First-principles data

zinc-blende GaSb [F-43m], +1.2% biaxial strain in the (111) plane
functional: sX-LDA
calculated min. direct gap: 0.202 eV
expt.: unstrained GaSb (zincblende, F-43m): band gap 0.75 eV (300 K, direct)

rhombohedral SrAg2PbCl6 [R-3, rhombohedral], -0.75% uniaxial strain along [1-100]
functional: DFT (r2SCAN)
remark: without LO-TO splitting
highest phonon wavenumber at q = 0 (without LO–TO splitting): 228 cm^-1

tetragonal SrRu2SiGe [I4mm, tetragonal]
functional: r2SCAN+D3(BJ)
cell volume per atom: 18.3 Å3/atom

monoclinic Y5InN6 [P2/m, monoclinic]
functional: DFT (r2SCAN)
calculated min. direct gap: 1.062 eV

CuIr3 [Cmmm]
functional: optB88-vdW
density of electronic states g(E) within roughly 0.2 eV on either side of the Fermi level: 1.579 states/eV per atom
average electron speed at the Fermi level: 3.130 10⁵ m/s

Mg5OTe4 [I-4m2]
functional: MACE-MPA-0 (machine-learned potential)
remark: without LO-TO splitting
highest phonon wavenumber at q = 0 (without LO–TO splitting): 354 cm^-1

Ca2GeSe3 [P-3m1]
functional: DSH
calculated min. direct gap: 2.359 eV

Ga6Si5 [R-3c]
functional: DFT (r2SCAN)
ΔEf: 0.15 eV/atom

ScZrCoZn [P4mm], +1.5% shear strain between [001] and [100]
functional: hybrid DFT (HSE06)
calculated Eg: 0.00 eV

tetragonal Ti4AuAg [P4/mmm, tetragonal]
functional: hybrid DFT (HSE06)
calculated Eg: 0.00 eV

trigonal MgHg7SSe7 [P3m1, trigonal]
functional: PET-OMAD-S (machine-learned potential)
Hill shear modulus: 12.55 GPa
Hill Young's modulus EH: 34.74 GPa
stiffness matrix element C11: 67.57 GPa
stiffness matrix element C12: 44.97 GPa
stiffness matrix element C13: 36.17 GPa
stiffness matrix element C33: 78.18 GPa

triclinic ZnSbSe2S [P-1, triclinic]
functional: DD-RSH-CAM
calculated Eg: 1.09 eV

LaY2LuO6 [P3m1], -1% biaxial strain in the (0001) plane
functional: DFT (r2SCAN)
lowest zone-centre optic mode frequency (negative when imaginary): 67.15 cm^-1
direction-averaged optical dielectric constant: 4.252
n_avg (long-wavelength limit, mean over directions): 2.062
refractive index difference ne − no: -0.050

rhombohedral InGaZnO4 [R3m, rhombohedral], +2% uniaxial strain along [0001]
functional: PBEsol0
calculated min. direct gap: 3.528 eV
expt.: unstrained InGaZnO4 (R-3m): band gap 3.5 eV (single crystal)

triclinic CsB3S5 [P1, triclinic]
functional: DFT (PBEsol)
calculated Eg: 2.32 eV

tetragonal Na6S2Se [I4/mmm, tetragonal]
functional: PET-OMat-S (machine-learned potential)
remark: without LO-TO splitting
highest phonon wavenumber at q = 0 (without LO–TO splitting): 248 cm^-1